DFT results

* YPtCu4 (F-43m): r2SCAN wavelength (dip in reflectance) 540 nm, reflectance (dip in reflectance) 41 %
* FeLaSn₂ (P1̄): r2SCAN sizes of spin moments (with spin-orbit coupling, Fe) 2.58 μB